First-principles data

At the DD-PBE0 on HSE06 geometries level, the point defect Cu_{Si} in 3C-SiC (3C polytype, charge -1, spin 1, about C3v symmetry, nucleus: Si with 4 C at 1.86 to 1.90 Å, 3.06 Å from the atom with the most spin, mean of 6 alike) (remark: the isotropic part lacks core polarization) shows an A_iso(²⁹Si) of 4.10 MHz and a b(²⁹Si) (A∥ = a + 2b) of -0.60 MHz.

At the DD-PBE0 on HSE06 geometries level, a F_{i}-Te_{Si} pair in diamond cubic Si (charge 0, spin 1/2, about C3v symmetry, nucleus: Si with 4 Si at 2.35 to 2.36 Å, 5.79 Å from the atom with the most spin, mean of 6 alike) (remark: the cell is far too small for this state; sensitive to the k-mesh; the isotropic part lacks core polarization) shows an A_iso(²⁹Si) of -17.9 MHz and a b(²⁹Si) (A∥ = a + 2b) of -0.32 MHz.